## triclinic PdVO3 (palladium vanadium oxide) (P-1)
r2SCAN+U results
cell volume per atom: 11.4 A^3/atom

## Ba4Zr3TiO12 (P4/mmm)
r²SCAN results
magnetic moment per atom: 0.00 Bohr magnetons per atom